Calculated properties

amorphous indium gallium zinc oxide with an atomic ratio of In:Ga:Zn = 5:1:6, Zn atom (bonded to 3 O; 2.55 Å from the defect) at interstitial H (charge -1; as a hydroxyl; nearest metals Zn at 2.5 Å, Zn at 2.6 Å, Ga at 2.6 Å, Zn at 2.7 Å and Zn at 3.0 Å); r²SCAN (remark: such values missed their lab check; a learned potential made the glass; it may ionize in a larger cell; metals trap two of the electrons, and in HSE06 such forms are almost never as stable as charge +1; includes a lasting rearrangement of the glass); ⁶⁷Zn NMR quadrupolar coupling parameter C_Q: -13.7 MHz; EFG asymmetry parameter η: 0.27
amorphous indium gallium zinc oxide with an atomic ratio of In:Ga:Zn = 2:3:1, Zn atom (bonded to 4 O; 3.43 Å from the defect) at interstitial H (charge -1; as a hydroxyl; nearest metals Ga at 2.3 Å, In at 2.7 Å, In at 2.8 Å, In at 3.1 Å and Ga at 3.2 Å); LAK on r²SCAN geometries (remark: such values missed their lab check; a learned potential made the glass; it may ionize in a larger cell; metals trap two of the electrons, and in HSE06 such forms are almost never as stable as charge +1; the sign means little, as η is near 1); ⁶⁷Zn NMR quadrupolar coupling parameter C_Q: 27.0 MHz